DFT results

Task: estimate the r²SCAN result for Ba₃ZnAs₂O in P4/mmm, no. 123 (at 2 GPa).
Answer: computed smallest direct gap 0.642 eV

Task: estimate the r²SCAN result for WCoCu in I4mm, no. 107 (on the lattice of WRuCu) (remark: doubtful: two programs disagree under PBEsol).
Answer: Im(ñ) at 589 nm 3.731